Simulation summary

When GeSi3C4 (Pmm2) is calculated with PET-MAD-S 1.6 (machine-learned potential), the formation energy per atom is -0.17 eV/atom. When monoclinic tungsten titanium silicide WTiSi2 (Pm) is calculated with PET-MAD-S 1.6 (machine-learned potential) (remark: doubtful: it relaxed to a cell whose proportions differ from the given one's by over 8%), the formation energy per atom is -0.40 eV/atom.